## Ga6AlInAs7Sb (Cm), uniaxial strain ε = -0.5% along [001]
DFT-HSE06 results
calculated minimum direct band gap: 1.079 eV

## Rb3NaAu2Bi2 (Pm)
PET-MAD-S 1.6 (machine-learned potential) results
bulk elastic modulus: 17 GPa

## ZrCo2Ga Heusler alloy
PET-OMat-S (machine-learned potential) results
bulk elastic modulus: 154 GPa

## PtSbSe (P3m1)
WC results
average DOS within approximately ±0.2 eV of the Fermi level: 0.457 states/eV per atom
mean Fermi velocity ⟨vF⟩: 7.087 10⁵ m/s

## MgIn7 (Fm-3m)
DFT-PBEsol results
V/N: 25 A^3/atom

## SrPtCu4 (P-6m2)
PET-OMat-S (machine-learned potential) results
V/N: 17 A^3/atom

## Ca2TaCo4Si3 (P-4m2)
optB86b-vdW results
remark: doubtful: it includes the strain energy of another functional's geometry
formation energy per atom: -0.5 eV per atom

## Hf2Se3 (C2/m)
DFT-HSE06 results
formation energy per atom: -1.4 eV per atom